Computed values

formula; space group; case; method; remark; result
rhombohedral Al2LaYO6; R-3, #148; superlattice with 2/2 periodicity; MACE-MPA-0 (machine-learned potential); -; V/N 10.8 Å³ per atom
tetragonal Cu2MnSnSe2S2; P-421m, #113; superlattice with 2/2 periodicity; RPBE; doubtful: it includes the strain energy of another functional's geometry; ΔHf -0.34 eV/atom
trigonal TaNbCN; P3m1, #156; superlattice with 3/3 periodicity; PET-MAD-S 1.6 (machine-learned potential); -; ΔHf -0.87 eV/atom
Bi2Zn; I4/mmm; -; PBEsol; -; DOS within ~0.4 eV of EF 0.541 states/eV per atom
monoclinic Ta2Nb2AsP3; Cm, #8; superlattice with 1/1 periodicity; PBEsol; -; computed band-gap energy 0.00 eV
Ga2Al2SiCO2; P3m1; 1 + 1 superlattice; MACE-MPA-0 (machine-learned potential); -; ΔHf -0.68 eV/atom
KNaTaNbO6; R3; 1 + 1 superlattice; BLYP; -; ΔHf -2.80 eV/atom
tetragonal Nb6IrAu; P-4m2, #115; superlattice with 2/2 periodicity; vdW-DF-cx; -; computed band-gap energy 0.00 eV